At the transition-state theory on r2SCAN+rVV10 level, tricarbonyl(2,3-dimethylbutadiene)ruthenium adsorbed on hydroxylated monoclinic HfO2(-111), with 2.3 terminal OH and 2.3 bridging OH per nm² (1.31 nm² cell, gas at 10 Pa) (remark: not checked against measurements) shows a log10 of the equilibrium fractional coverage by the intact molecule, ignoring reactions (250 °C) of -4.9. At the optB88-vdW//r2SCAN+rVV10 level, the reaction Cu(dmap)2 → C10H23CuN2O2* + H* (by C-H scission, with the H going to the surface's N; Cu(dmap)2 = bis(1-dimethylamino-2-propoxo)copper) on bare TiN(100) slab (1.78 nm² cell) (remark: not checked against measurements) shows a reaction energy (from the separated reactants to the adsorbed products) of -2.98 eV. According to transition-state theory on r2SCAN+rVV10, the reaction [C2H3O2]* + Hf(OiPr)4 → OiPr* + [C2H3O2]Hf(OiPr)3* (Hf(OiPr)4 = tetraisopropoxohafnium) at a full inhibitor layer of acetic acid (bound by AcOH → C2H3O2* + ½ H2; 6.7 per nm²), less one molecule per cell, on clean Cu(111) (1.48 nm² cell, gas at 10 Pa) (remark: not checked against measurements; an unconfirmed saddle; with estimated vibrations) has a log10 of the prefactor of the reaction from the adsorbed state in s⁻¹ (250 °C) of 11.9 and a log10 of the rate constant of the reaction from the adsorbed state in s⁻¹ (250 °C) of 7.3. At the rev-vdW-DF2//r2SCAN+rVV10 level, HfCl4 adsorbed on a full inhibitor layer of (dimethylamino)dimethyl(3,3,3-trifluoropropyl)silane (bound by SiMe2(C2H4CF3)(NMe2) + H* → SiC5H10F3* + C2H7N; 2.1 per nm²) on amorphous SiO2 with 4.1 OH per nm² (1.45 nm² cell) (remark: not checked against measurements; one patch of a glass that a learned potential made; the slab has a lower form) shows a molecular adsorption energy (negative if bound) of -0.41 eV. According to transition-state theory on r2SCAN+rVV10, bis(ethylcyclopentadienyl)ruthenium adsorbed on a full inhibitor layer of aniline (bound by aniline → C6H6N* + ½ H2; 4.0 per nm²) on Ru(0001) with a (2×2) overlayer of 0.25 ML O in hcp hollow sites (1.76 nm² cell) (remark: not checked against measurements; with estimated vibrations) has a Arrhenius activation energy of molecular desorption (250 °C) of 0.60 eV, a log10 of the prefactor of molecular desorption in s⁻¹ (250 °C) of 18.2, a log10 of the rate constant of molecular desorption in s⁻¹ (150 °C) of 11.1 and a log10 of the rate constant of molecular desorption in s⁻¹ (250 °C) of 12.5. According to transition-state theory on rev-vdW-DF2//r2SCAN+rVV10, the reaction [C4H7O]* + Mo(cht)(CO)3 → [C4H7O]Mo(cht)(CO)2* + CO (Mo(cht)(CO)3 = tricarbonyl(cycloheptatriene)molybdenum) at a full inhibitor layer of butanal (bound by butanal → C4H7O* + ½ H2; 4.0 per nm²), less one molecule per cell, on clean W(110) (1.48 nm² cell, gas at 10 Pa) (remark: not checked against measurements; a spectator ligand has slipped on or left its metal; an unconfirmed saddle; with estimated vibrations) has a log10 of the rate constant of the reaction from the adsorbed state in s⁻¹ (250 °C) of -6.2. According to transition-state theory on optB88-vdW//r2SCAN+rVV10, the reaction Ru(tmm)(CO)3 → C7H5O3Ru* + H* (by C-H scission, on the surface's metal atoms; Ru(tmm)(CO)3 = tricarbonyl(trimethylenemethane)ruthenium) on bare W2N(001) with the tetragonal β-Mo2N structure (1.46 nm² cell, gas at 10 Pa) (remark: r2SCAN+rVV10 missed its lab check on sticking probabilities; assumes that the H is carried off; its electronic state is in doubt; the adsorbed molecule has a nearly broken bond; the slab has a lower form) has a log10 of the net rate per site in s⁻¹, ignoring competing reactions (150 °C) of 4.2, a log10 of the net rate per site in s⁻¹, ignoring competing reactions (250 °C) of 4.2, a log10 of the net rate per site in s⁻¹, ignoring competing reactions (350 °C) of 4.1 and a log10 of the net rate per site in s⁻¹, ignoring competing reactions (450 °C) of 4.1. At the transition-state theory on rev-vdW-DF2//r2SCAN+rVV10 level, the reaction O-H* + MoO2(acac)2 → O-MoO2(acac)* + Hacac (MoO2(acac)2 = bis(acetylacetonato)dioxomolybdenum) at a full inhibitor layer of aniline (bound by aniline + OH* → C6H6N* + H2O; 4.5 per nm²), less one molecule per cell, on amorphous Al2O3 film surface with an areal OH density of 7.2/nm² (1.11 nm² cell, gas at 10 Pa) (remark: not checked against measurements; a higher saddle may lie on the way; crowded by its periodic images; from a constrained structure, not a true saddle; one patch of a glass that a learned potential made; the slab has a lower form; the top may be a constrained point on the way into the layer; with estimated vibrations) shows a log10 of the net rate per site in s⁻¹, ignoring competing reactions (150 °C) of -42.3, a log10 of the net rate per site in s⁻¹, ignoring competing reactions (250 °C) of -35.1 and a log10 of the net rate per site in s⁻¹, ignoring competing reactions (350 °C) of -30.1. According to HSE06-D3(BJ)//r2SCAN+rVV10, the reaction Si-H* + HfCp(NMe2)3 → Si-Hf(C5H5)(NMe2)2* + HNMe2 (HfCp(NMe2)3 = (cyclopentadienyl)tris(dimethylamido)hafnium) on Si(110) surface with each topmost Si atom capped by one hydrogen atom (1.25 nm² cell) (remark: r2SCAN+rVV10 missed its lab check on barriers; a higher saddle may lie on the way) has an activation barrier (from the adsorbed state) of 0.64 eV and a transition-state energy (relative to the separated reactants) of -0.09 eV. According to rev-vdW-DF2//r2SCAN+rVV10, the reaction Hf(OiPr)4 → Hf(OiPr)3* + OiPr* (Hf(OiPr)4 = tetraisopropoxohafnium) on clean Co(0001) (1.47 nm² cell) (remark: not checked against measurements) has a reaction energy (from the separated reactants to the adsorbed products, with the surface annealed) of -2.17 eV.